Within r2SCAN meta-GGA, a substitutional titanium impurity at the cobalt site (Ti_Co) in full-Heusler Co₂FeAl (sublattice concentration 1/16) (remark: doubtful) is found to have a substitution energy E_sub of 1.1 eV.
Within r²SCAN+D3(BJ), Se substituting for Te in Sn3Te2S2 (space group P-1) (1 in 10) (remark: doubtful: it includes the strain energy of another functional's geometry) is found to have a substitution energy E_sub of -0.2 eV.
Within PET-OMat-S (machine-learned potential), a substitutional zinc impurity at the tin site (Zn_Sn) in cubic niobium stannide (sublattice concentration 1/8) is found to have a substitution energy E_sub of 1.1 eV.
Within r²SCAN+rVV10, Be substituting for Te in InSiTe3 (space group P-31m) (1 in 18) (remark: doubtful: it includes the strain energy of another functional's geometry) is found to have a substitution energy E_sub of 2.6 eV.
Substitutional tantalum (Ta_Nb) (16-fold site) in niobium metal (space group P6₃/mmc) (sublattice concentration 1/36) was studied in r²SCAN+rVV10+SOC (remark: doubtful: it includes the strain energy of another functional's geometry), where its substitution energy E_sub equals 0.0 eV.
Within r2SCAN meta-GGA, a substitutional cesium impurity at the barium site (Cs_Ba) in NaCl-type barium polonide (sublattice concentration 1/16) is found to have a substitution energy E_sub of 2.9 eV.
Within PET-OMat-S (machine-learned potential), a substitutional lutetium impurity at the lanthanum site (Lu_La) in La₃BiO₆ (space group R3̄) (sublattice concentration 1/12) is found to have a substitution energy E_sub of -0.1 eV.
Sb substituting for Sn in Au3SnP7 (space group P21/m) (1 in 4) was studied in PET-OMat-S (machine-learned potential), where its substitution energy E_sub equals 0.7 eV.
A substitutional nitrogen impurity at the sulfur site (N_S) (next to 2 Nb and 1 Ta) in a sheet of HfTaNb₂S₈ (sublattice concentration 1/24) was studied in SevenNet-l3i5 (machine-learned potential), where its substitution energy E_sub equals 0.6 eV.
A substitutional tin impurity at the gallium site (Sn_Ga) (next to 4 As) in In₂GaAs₂Sb (space group Pmm2) (sublattice concentration 1/4) was studied in mBEEF (remark: doubtful: it includes the strain energy of another functional's geometry), where its substitution energy E_sub equals 0.9 eV.
Cu substituting for Hf in Hf2S (space group P63/mmc) (1 in 16) was studied in PET-MAD-S 1.6 (machine-learned potential), where its substitution energy E_sub equals 1.8 eV.
Within HSE06 hybrid DFT, a substitutional niobium impurity at the vanadium site (Nb_V) in ScAgV₂O₇ (space group C2) (sublattice concentration 1/6) is found to have a substitution energy E_sub of -0.7 eV.